## cyclo[C(CH)CHCHCHCH] on the Ni termination of δ-Ni₂Si(100) (cell axes b < a < c)
RPBE//rev-vdW-DF2 results
remark: the same calculation in rev-vdW-DF2 missed its lab check
E_form using CH₄ gas and H₂ gas as references: 7.95 eV

## Ru(CH3C(CH2)CC(CH2)CH3)(EtCp) adsorbed on Ru(10-11)
r2SCAN+rVV10//rev-vdW-DF2 results
remark: the same calculation in rev-vdW-DF2 missed its lab check; some starts fell apart, so it may be short-lived
formation energy w.r.t. Ru(s) + CH₄(g) + H₂(g): 11.01 eV

## CH₃CH(CH₃)NCCH₃ on the Si-terminated (111) surface of CoSi₂
rev-vdW-DF2 results
remark: this method missed its lab check
formation energy taking CH₄(g), NH₃(g) and H₂(g) as reference states: 3.22 eV

## single N₂ molecule in an interstitial position in amorphous 1:2 In-Ga oxide, at a site beside a void where it rests at charge 0 as an N2 molecule, with N bonded to no metal, and N bonded to no metal, Fermi level at the conduction band minimum, against N2 gas
HSE06 (relaxed in HSE06) results
remark: a learned potential made the glass; not checked against measurements; without dispersion; one site in one model
E^f (q = 0): 1.60 eV

## Mo(N(CH3)2)2N adsorbed on Mo/N-terminated β-Mo2N(001)
r2SCAN+rVV10//rev-vdW-DF2 results
remark: the same calculation in rev-vdW-DF2 missed its lab check
formation energy (reference phases: Mo(s), CH₄(g), NH₃(g), H₂(g)): 1.82 eV

## H interstitial close to the Si(001)/Si₄O₅N₂ interface, 5.5 Å into the Si from interface 1, bonded to 2 Si at charge +1, bonded to 1 Si at charge -1, Fermi level at the VBM of Si, against H2 molecules
HSE06 results
remark: one site in one model; not checked against measurements
defect formation energy E_f for q = +1: 0.71 eV
defect formation energy E_f for q = 0: 1.61 eV

## interstitial O₂ in a-InGaZnO with In:Ga:Zn = 3:1:1, at a site beside a void where it rests at charge 0 as a triplet O2 molecule, with O bonded to no metal, and O bonded to no metal, Fermi level at the conduction band minimum, against O2 gas
HSE06 (relaxed in HSE06) results
remark: a learned potential made the glass; not checked against measurements, and a related check on crystals missed; without dispersion; one site in one model
E^f (q = 0): 0.79 eV
E^f (q = -1): 0.72 eV
E^f (q = -2): 0.69 eV

## SiHF₂ adsorbate on the Ni/Si-terminated NiSi(111) facet
r2SCAN+rVV10//rev-vdW-DF2 results
remark: the same calculation in rev-vdW-DF2 missed its lab check
formation energy taking HF(g), SiH₄(g) and H₂(g) as reference states: -3.52 eV